{"formula": "CuAgSnS₂Se", "sg": "P2₁", "xc": "TM", "remark": "doubtful: it includes the strain energy of another functional's geometry", "ΔH_mix relative to Ag₂SnS₂Se (Cmc21) and Cu₂SnS₂Se (Cmc21) [meV/atom]": -2.168}